| compound | space group | method | computed band gap [eV] |
|---|---|---|---|
| C15 HfNi2 | Fd-3m | PBEsol+DMFT | 0.00 |
| Mo5TaTi2 | No. 131 | r2SCAN meta-GGA | 0.00 |